Computed values

NiAs-type MoN by r2SCAN (remark: doubtful) -> mean Fermi speed 3.433 10⁵ m/s
rhombohedral Li2VNbO6 in R3 by revPBE (remark: doubtful: it includes the strain energy of another functional's geometry) -> E_f -2.26 eV per atom
hexagonal NbAg in P63/mmc, using the NbCu cell parameters by PBE (remark: doubtful) -> DOS near EF (about ±0.2 eV) 0.576 states/eV per atom
La2MgIn9 in P-3m1, -3% biaxial strain in the (0001) plane by r2SCAN -> volume per atom 25.2 Å3/atom
ZrTiSeS3O2, ultrathin sheet, +1% in-plane biaxial strain by PBEsol -> mean nearest-neighbor separation 2.064 Å, thickness excluding van der Waals radii 6.055 Å, minimum first-shell coordination distance d_min of O 1.730 Å, maximum first-shell O–neighbour separation r_max 1.859 Å
TaNbN2 in Pmm2 by revPBE -> E_f -1.21 eV per atom
Cd2HgSe3 in I-4m2 by PBE -> minimum optical phonon frequency ω_min at the Γ point (imaginary modes negative) 23.31 cm-1
Fe6MnPt in P4/mmm by PBEsol -> density 10.44 g cm⁻³, mean nearest-neighbor separation 2.449 Å, length of lattice vector a 4.032 Å, c-axis length 5.727 Å, average of the 8 shortest interatomic distances from the Mn site 2.424 Å